First-principles data

Formula & Functional & Hirshfeld charge on the less positive Si at the reaction site in the product [e] & Hirshfeld charge on the more positive Si at the reaction site in the product [e] \\
\hline
the gas-phase insertion SiH2Cl2 + SiH2 → SiH3SiHCl2 & ωB97X-D3(BJ) & 0.21 & 0.26 \\
gas-phase insertion Si(CH3)3(N(CH3)2) + SiH2 → CH3N(CH3)Si(CH3)2SiH2CH3 & ωB97X-D3(BJ) & 0.20 & 0.31 \\